Computed values

- Mn$_{4}$GeSe$_{2}$ [I4/mmm, No. 139]: the learned potential PET-OMATPES (at r2SCAN's structures) ML-potential formation energy E$_{form}$ -0.465 eV per atom, energy above the mixture or the other candidate (machine-learning potential) 207 meV per atom, residual pressure from a machine-learned potential at the DFT-optimized cell 3 GPa